| Compound | Functional | Result |
|---|---|---|
| tetragonal CaMoO₄(112)/orthorhombic YCuS₂(100), coincidence cell 2 | r²SCAN+rVV10 with HSE06 band edges | band offset VBM(CaMoO₄) − VBM(YCuS₂) -2.89 eV; band offset CBM(CaMoO₄) − CBM(YCuS₂) -0.720 eV |
| wurtz-stannite Cu₂MgSiS₄(010)/cubic SrTiO₃(100) | r²SCAN+rVV10 with HSE06 band edges | band offset VBM(Cu₂MgSiS₄) − VBM(SrTiO₃) 1.27 eV; band offset CBM(Cu₂MgSiS₄) − CBM(SrTiO₃) 1.04 eV |
| tetragonal Si₃Ge(110) [diamond structure (100)]/orthorhombic CaZrO₃(010), coincidence cell 2 | r²SCAN+rVV10 with HSE06 band edges | band offset VBM(Si₃Ge) − VBM(CaZrO₃) 3.56 eV; band offset CBM(Si₃Ge) − CBM(CaZrO₃) -1.25 eV |
| tetragonal BaSrTi₂O₆(100) [perovskite (110)]/orthorhombic CsS(011) | r²SCAN+rVV10 with HSE06 band edges | band offset VBM(BaSrTi₂O₆) − VBM(CsS) -2.75 eV; band offset CBM(BaSrTi₂O₆) − CBM(CsS) -2.15 eV |
| tetragonal AlGaAs₂(100) [zincblende (110)]/tetragonal Cu₂WS₄(001), coincidence cell 2 | r²SCAN+rVV10 with HSE06 band edges | band offset VBM(AlGaAs₂) − VBM(Cu₂WS₄) 1.46 eV; band offset CBM(AlGaAs₂) − CBM(Cu₂WS₄) 0.913 eV |
| R-3c RhF3(01-12) on Pmc21 AlInN2(010) [wurtzite (10-10)] | r²SCAN+rVV10 with HSE06 band edges | band offset VBM(RhF₃) − VBM(AlInN₂) -0.741 eV; band offset CBM(RhF₃) − CBM(AlInN₂) -0.0535 eV |
| orthorhombic CsO(010)/rhombohedral Al₂O₃(0001), coincidence cell 2 | r²SCAN+rVV10 with HSE06 band edges | band offset VBM(CsO) − VBM(Al₂O₃) 2.68 eV; band offset CBM(CsO) − CBM(Al₂O₃) -2.29 eV |
| monoclinic As₂Se₃(010)/monoclinic TiS₃(001) | r²SCAN+rVV10 with HSE06 band edges | band offset VBM(As₂Se₃) − VBM(TiS₃) 0.186 eV; band offset CBM(As₂Se₃) − CBM(TiS₃) 1.06 eV |
| rhombohedral Bi₂Te₂Se(0001)/hexagonal MoSe₂(0001) | r²SCAN+rVV10 with HSE06 band edges | band offset VBM(Bi₂Te₂Se) − VBM(MoSe₂) -0.0763 eV; band offset CBM(Bi₂Te₂Se) − CBM(MoSe₂) -1.18 eV |
| tetragonal LaCuOSe(101)/monoclinic Y₂SiO₅(111̄) | r²SCAN+rVV10 with HSE06 band edges | band offset VBM(LaCuOSe) − VBM(Y₂SiO₅) 3.44 eV; band offset CBM(LaCuOSe) − CBM(Y₂SiO₅) -0.494 eV |
| zinc-blende ZnTe(100)/rock-salt KF(100) | r²SCAN+rVV10 with HSE06 band edges | band offset VBM(ZnTe) − VBM(KF) 5.40 eV; band offset CBM(ZnTe) − CBM(KF) -0.967 eV |
| R-3m NiBr2(0001) on P63/mmc MoS2(0001) | r²SCAN+rVV10 with HSE06 band edges | band offset VBM(NiBr₂) − VBM(MoS₂) -1.52 eV; band offset CBM(NiBr₂) − CBM(MoS₂) 0.315 eV |